According to r2SCAN meta-GGA, ZnSiF<sub>6</sub> (Fm-3m, No. 225) has an energy of formation of -3.1 eV/atom.

According to HSE06 hybrid DFT, Pd<sub>2</sub>PtCu (P4/mmm, No. 123) has a volume of 14 Å³/atom.

At the r2SCAN meta-GGA level, double perovskite Ba<sub>2</sub>ScSbO<sub>6</sub> (under biaxial strain of +1.5% in the (001) plane) shows an energy relative to the unstrained cell of 5.804 meV/atom and a mean in-plane stress, positive in tension of 4.318 GPa.

According to r2SCAN meta-GGA, HgCd<sub>3</sub>STe<sub>3</sub> (Amm2, No. 38) has a volume of 33 Å³/atom.

According to r2SCAN meta-GGA, InGaBi<sub>2</sub> (P-4m2, No. 115) (remark: without LO-TO splitting) has a top optical phonon of 177 cm-1.

At the HSE12 level, TiYB4 (P6/mmm, #191) (on the lattice of YZrB4) shows a density of states within about 0.2 eV of the Fermi level of 0.204 states/eV per atom.

According to BEEF-vdW, KNaPb<sub>2</sub>Br<sub>6</sub> (R3, No. 146) ([1-100] axis strained by +2.4%, remaining dimensions unchanged) has an energy relative to the unstrained cell of 1.536 meV/atom and a uniaxial stress, positive in tension of 0.587 GPa.

According to HISS, NaLi<sub>2</sub>Zr<sub>3</sub>Rh<sub>3</sub>Sn<sub>3</sub> (Imm2, No. 44) (under 12 GPa) (remark: without LO-TO splitting) has a top optical phonon of 446 cm-1.

At the PET-OMAD-S (machine-learned potential) level, BaMgRh<sub>2</sub>N<sub>2</sub> (P4/mmm, No. 123) (remark: without LO-TO splitting) shows a top optical phonon of 814 cm-1.

At the r2SCAN meta-GGA level, Sr2InO4 (I4/mmm) shows a density of states within about 0.2 eV of the Fermi level of 0.944 states/eV per atom.

At the r2SCAN meta-GGA level, BaCrNiAs<sub>2</sub> (I-4m2, No. 119) (under biaxial strain of +2.4% in the (100) plane) (remark: doubtful) shows a lattice constant c of 13.54 Å, a density of 6.051 g/cm³, a mean distance to the nearest neighbour of 2.635 Å, a shortest distance from As to its first shell of neighbours of 2.425 Å, a longest distance from As to its first shell of neighbours of 2.462 Å and a strain normal to the (100) plane of -1.233 %.

At the DFT-LDA level, KMgAsCl<sub>6</sub> (P312, No. 149) shows a theoretical band gap of 3.5 eV.

At the r2SCAN+rVV10 level, Pt<sub>6</sub>InGe (P4/mmm, No. 123) shows a density of states within about 0.2 eV of the Fermi level of 0.507 states/eV per atom.

According to optB88-vdW, KTlZn<sub>2</sub>F<sub>6</sub> (Fm-3m, No. 225) has a shear modulus (Hill average) of 36.33 GPa, a Young's modulus (Hill average) of 94.27 GPa, a highest zone-centre vibration of the computed cell of 478.6 cm⁻¹, an energy of mixing from KZnF3 and TlZnF3 in the Pm-3m structure of 1.468 meV/atom, a Poisson's ratio (Hill average) of 0.297 and a longitudinal speed of sound in a polycrystal of 4.684 km/s.

At the HSE06 hybrid DFT level, WZrSi2 (P21/m) shows a volume of 16 Å³/atom.

At the r2SCAN+D3(BJ)-ATM level, HfTi<sub>2</sub>SiC<sub>4</sub> (P3m1, No. 156) shows a mean electron mass of 0.67 m_e.

At the HSE06 hybrid DFT level, MoRhNi (P63/mmc) (on the lattice of TaRhNi) (remark: doubtful; without LO-TO splitting) shows a top optical phonon of 241 cm-1.

According to HISS, Ti<sub>2</sub>W (I4/mmm, No. 139) (+3% equibiaxial strain in (001), other strain components zero) has a lowest optical phonon at the zone centre (negative if imaginary) of 106.3 cm⁻¹.

At the DFT (PBEsol) level, NaIn<sub>2</sub>GaF<sub>6</sub> (Fm-3m, No. 225) shows a hole mass (harmonic mean over directions) of 1.864 m_e, a shear modulus (Hill average) of 11.36 GPa, a Young's modulus (Hill average) of 31.69 GPa, an elastic constant C11 of 82.45 GPa, an elastic constant C12 of 33.64 GPa and an elastic constant C44 of 6.43 GPa.

At the MACE-MPA-0 (machine-learned potential) level, In<sub>3</sub>GaP<sub>3</sub>As (Cm, No. 8) (remark: without LO-TO splitting) shows a top optical phonon of 327 cm-1.

According to HSE06 hybrid DFT, Pb<sub>2</sub>Zn<sub>2</sub>S<sub>3</sub>Te (R3m, No. 160) (lattice parameters set to Cd<sub>2</sub>Zn<sub>2</sub>S<sub>3</sub>Te values) has a theoretical smallest direct gap of 1.286 eV.

At the DFT (PBEsol) level, MgHg<sub>5</sub>Se<sub>4</sub>Te<sub>2</sub> (P3m1, No. 156) (under biaxial strain of +1% in the (0001) plane) (remark: without LO-TO splitting) shows a top optical phonon of 243 cm-1.

According to r2SCAN meta-GGA, In<sub>4</sub>BSb<sub>5</sub> (R3m, No. 160) (remark: without LO-TO splitting) has a top optical phonon of 519 cm-1.

According to DFT (PBEsol), Ru<sub>3</sub>Ga (Fm-3m, No. 225) has a lowest optical phonon at the zone centre (negative if imaginary) of 183.2 cm⁻¹.

According to DFT (PBEsol), In2Ga2AsP3 (R3m) (at 1 GPa) has a volume of 23 Å³/atom.

At the DFT (PBEsol) level, K<sub>3</sub>Ta<sub>2</sub>SbO<sub>9</sub> (P-3m1, No. 164) shows a volume of 13 Å³/atom.

At the MACE-MPA-0+D3(BJ) (machine-learned potential) level, Be<sub>2</sub>Hg<sub>4</sub>TeSe<sub>5</sub> (Cm, No. 8) shows a volume of 25 Å³/atom.

According to HISS, NbAl<sub>2</sub>Mn<sub>3</sub> (P4/mmm, No. 123) has a bulk modulus of 72 GPa.

At the r2SCAN meta-GGA level, β-cristobalite AlPO4 (F-43m) (remark: without LO-TO splitting) shows a top optical phonon of 1196 cm-1.

According to LAK, BaNiSe<sub>3</sub> (P6<sub>3</sub>/mmc, No. 194) has a density of states within about 0.2 eV of the Fermi level of 0.352 states/eV per atom.

At the rVV10 level, ZnIn<sub>2</sub>Se<sub>4</sub> (R3m, No. 160) (lattice parameters set to ZnIn<sub>2</sub>S<sub>4</sub> values) (remark: without LO-TO splitting) shows a top optical phonon of 261 cm-1.

According to DFT (PBEsol), Nb<sub>3</sub>W<sub>3</sub>AlSn (R3, No. 146) has a phonon-limited resistivity at 300 K of 99 μΩ cm.